First-principles data

AlLa2Si2 (space group Pbam) / r2SCAN meta-GGA / states at the Fermi level per eV per atom of its element (La 5d): 0.49 / states at the Fermi level per eV per atom of its element (La 4f): 0.082 / states at the Fermi level per eV per atom of its element (Al 3p): 0.21 / states at the Fermi level per eV per atom of its element (Si 3p): 0.14